## La$_{4}$Cu (310) (space group I4/m)
r2SCAN results
workfunction: 3.03 eV

## CuGaSiSe$_{4}$ (space group I$\bar{4}$)
HSE06 results
computed bandgap: 2.64 eV